DFT results

Within DFT (r2SCAN), MgPtCuPb in F-43m (remark: without LO-TO splitting) is found to have an ω<sub>max</sub>(Γ) of 215 cm^-1.
Within DFT (PBEsol), L12 TaIr3 in Pm-3m (at 2 GPa) is found to have a density of states within about 0.2 eV of the Fermi energy of 0.358 states/eV per atom and a Fermi-surface average of v<sub>F</sub> of 6.172 10⁵ m/s.
Within DFT (r2SCAN), hexagonal VMo<sub>2</sub>C in P6<sub>3</sub>/mmc, No. 194 is found to have a volume per atom of 13.2 Å³/atom.
Mg4ZnO5 in I4/m was studied in PET-MAD-S 1.6 (machine-learned potential) (remark: without LO-TO splitting), where its ω<sub>max</sub>(Γ) equals 530 cm^-1.
Within DFT (PBEsol), LuScAs2O8 in I-4m2 is found to have a static ε<sub>r</sub> of 12.2.
rhombohedral In<sub>7</sub>As<sub>2</sub>Sb<sub>5</sub> in R3m, No. 160 (+1.5% uniaxial strain along [11-20]) was studied in revPBE0, where its strain-induced change in total energy equals 1.732 meV/atom and its longitudinal stress in uniaxial tension (+) or compression (−) equals 1.047 GPa.
Within PET-OMAD-S (machine-learned potential), cubic Mg<sub>3</sub>BaTe<sub>4</sub> in Pm-3m, No. 221 (remark: doubtful: the cell and its end members may not have kept one structure) is found to have a formation energy referenced to the Fm-3m phases of BaTe and MgTe of 213.0 meV/atom.
Within DFT (LDA), monoclinic ordered Mg<sub>0.6</sub>Zn<sub>0.2</sub>Cd<sub>0.2</sub> in Cm, No. 8 is found to have a density of states within about 0.4 eV of the Fermi energy of 0.317 states/eV per atom.
tetragonal ordered Mg<sub>0.25</sub>Cd<sub>0.5</sub>Zn<sub>0.25</sub>Se in P-42m, No. 111 was studied in PET-OMat-S (machine-learned potential) (remark: without LO-TO splitting), where its ω<sub>max</sub>(Γ) equals 271 cm^-1.
trigonal CuAuLaCa in P3m1, No. 156 (on the lattice of CaLaIrCu) was studied in DFT (PBEsol), where its resistivity–mean free path product in the basal plane equals 14.16 10⁻¹⁶ Ω m² and its c-axis resistivity–mean free path product equals 19.67 10⁻¹⁶ Ω m².
tetragonal Pd<sub>5</sub>Ti<sub>3</sub> in P4/mmm, No. 123 was studied in DFT (r2SCAN), where its calculated E<sub>g</sub> equals 0.00 eV.
cubic Ir<sub>7</sub>Ru in Fm-3m, No. 225 was studied in PET-OMat-S (machine-learned potential), where its frequency of the lowest Γ-point optical mode (negative values denote imaginary frequencies) equals 100.9 cm^-1.